Calculated properties

transition-state theory on PBEsol with r2SCAN+rVV10's prefactor run on Os/Os(0001), single adatom at a B-type step (remark: the same calculation in r2SCAN+rVV10 missed its lab check on barriers) finished: terrace site-to-site jump frequency per path at 25 °C = 0.011 s⁻¹, terrace site-to-site jump frequency per path at 100 °C = 9.4 s⁻¹, terrace site-to-site jump frequency per path at 250 °C = 20000 s⁻¹, terrace site-to-site jump frequency per path at 400 °C = 1.4e+06 s⁻¹
PBEsol ΔSCF on HSE06 geometries run on (001)Si/Si3N4 structure, N atom (bonded to 3 Si at 1.72 to 1.78 Å; 4.2 Å from the defect's centre; 0.3 Å into the amorphous Si3N4 from the interface) at a Si vacancy (charge -1; spin moment 1 μB; 3.8 Å into the Si from the interface) in a stack (remark: atoms' shifts narrowly missed their lab check; one small model of the interface; the mean of any spin-split line; atoms move off their sites) finished: N 1s XPS peak shift toward higher binding energy from the average position inside the amorphous Si3N4 before the defect is introduced = -0.77 eV
G0W0@ωB97X-D3(BJ)//ωB97X-D3(BJ) run on gaseous RuS2, name: ruthenium disulfide (remark: not checked against measurements; a ground state's spin is unsure) finished: binding energy of the occupied level numbered 13 from the HOMO, degenerate sets counted once = 12.4 eV, binding energy of the occupied level numbered 14 from the HOMO, degenerate sets counted once = 12.4 eV, binding energy of the occupied level numbered 15 from the HOMO, degenerate sets counted once = 12.9 eV, binding energy of the occupied level numbered 16 from the HOMO, degenerate sets counted once = 13.4 eV, binding energy of the occupied level numbered 17 from the HOMO, degenerate sets counted once = 21.0 eV, binding energy of the occupied level numbered 18 from the HOMO, degenerate sets counted once = 21.3 eV
RPBE on r2SCAN geometries run on hexagonal N1 Ta1 in P-6m2, hexagonal, Sb_Ta, element-rich limits at μi = μi(pure element) or where a vacancy formation energy reaches zero, other compounds neglected (remark: not checked against measurements) finished: defect formation energy of dissolved Sb, Ta-rich chemical potentials, bulk Sb reference = 5.52 eV, defect formation energy of dissolved Sb, N-rich chemical potentials, bulk Sb reference = 3.63 eV
PBE0-D3(BJ) on r2SCAN+rVV10 geometries run on silicon-rich hydrogenated amorphous silicon nitride (SiN:H) with 13% H (modelled as Si52N56H16), reaction Si-N + HCl → Si-Cl + H-N of one molecule with one Si-N bond, mean over 3 typical bonds (remark: the same calculation in r2SCAN+rVV10 missed its lab check on reaction energies; the glass is a bond-switching model; many such bonds gave no path; at some sites the attacked bond doesn't fully break) finished: reaction energy ΔE referenced to the isolated molecule and the bare glass, negative if favorable = 0.48 eV
r2SCAN+rVV10 run on sphalerite-type CdTe, Li_i finished: Bader charge of the Li atom in charge state +1 = 0.89 e
HSE06 ΔSCF on r2SCAN geometries run on amorphous In-Ga oxide (In:Ga = 3:1), In atom (neighbours O at 2.12, 2.19, 2.21, 2.22 and 2.41 Å; H at 1.85 Å; nearest metal In at 3.03 Å; 1.85 Å from the defect) at an O vacancy holding one H (charge -1; as H on metal; the missing O was bonded to 3 In and 1 Ga; nearest metals In at 2.1 Å, In at 2.2 Å, Ga at 2.5 Å, In at 2.7 Å and In at 3.6 Å) (remark: not checked against measurements; a learned potential made the glass; it may ionize in a larger cell; metals trap two of the electrons, and in HSE06 such forms are almost never as stable as charge +1; without the cell's charged background, about 0.2 eV higher per unit of positive charge) finished: In 3d chemical shift in binding energy, referenced to the average of all In sites in the defect-free film = 0.25 eV
optB88-vdW//rev-vdW-DF2 run on Si3H8* → SiH3SiHSiH3* + H* on Cl-precovered Co/Si-terminated CoSi(100) (8.5 Cl/nm²), surface cell area 1.17 nm² (remark: not checked against measurements; the surface itself rearranges; it may split as it lands; the layer rearranges into a higher form than its reference, and a lower one may exist) finished: energy change of the surface reaction, each species adsorbed on its own = 0.90 eV
LAK on r2SCAN geometries run on amorphous indium-gallium oxide (1:1 In:Ga), O atom (bonded to 3 Ga; 3.81 Å from the defect) at an O vacancy (charge +2; the missing O was bonded to 1 In and 2 Ga; nearest metals In at 2.2 Å, Ga at 2.4 Å, Ga at 2.8 Å, In at 2.9 Å and In at 3.4 Å) (remark: such values missed their lab check; a learned potential made the glass; includes a lasting rearrangement of the glass) finished: oxygen-17 quadrupolar coupling C_Q = 4.59 MHz
RPBE on rescaled rev-vdW-DF2 geometries run on layer of N adatoms on Si/Ti-terminated Ti5Si3(0001), 10.4 nitrogen atoms per square nanometer (remark: the same calculation in rev-vdW-DF2 missed its lab check on pure metals; metastable, as a structure with one of the layer's atoms under the surface lies lower) finished: mean adsorption energy per adsorbed N atom with respect to gaseous NH3 minus 3/2 H2, negative = exothermic = 0.09 eV
HISS run on bixbyite In2O3, Zn_In–V_In, In sites with 6 O ligands, mean bond length 2.18 Å, and 6 O ligands, mean bond length 2.19 Å, net spin moment 2 μB when the charge is 0 and 1 μB when it is -1 (remark: this method missed its lab check) finished: ε(1-/0) − Ev = 2.07 eV, Ec − ε(1-/0) = 1.47 eV
HSE06 on r2SCAN+rVV10 geometries run on unsupported 5-cation-layer (001) slab cleaved from ferroelectric o-ZrO2 (Pca21), c as the polar axis, unpassivated, surface polarity assigned as cleaved (remark: not checked against measurements; the film left that phase as it relaxed, and what it became depends on the search) finished: surface excess energy per unit area relative to the parent crystal, averaged over both sides = 1.378 J/m², total energy relative to the bulk m-phase (P21/c) = 521.9 meV per cation, vacuum level of the positively polarized surface relative to the negatively polarized surface = -0.04 eV